At the HSE06 on r2SCAN geometries level, an O atom (bonded to 2 In, 1 Ga and 1 Zn at 2.05 to 2.19 Å) in amorphous InGaZnO4 (defect-free, quenched sample 3) (remark: such values missed their lab check; a learned potential made the glass) shows an oxygen-17 quadrupolar coupling C_Q of -1.59 MHz.